Calculated properties

[rev-vdW-DF2] Ni(CO)2/δ-Ni2Si(100) (Ni-terminated, axes b < a < c): shortest bond from adsorbate Ni to surface Si = 2.23 Å, shortest bond from adsorbate Ni to surface Ni = 2.42 Å, shortest bond from adsorbate C to surface Ni = 1.84 Å, longest Ni-C bond length within the adsorbate = 1.93 Å, C-O bond length within the adsorbate = 1.17 Å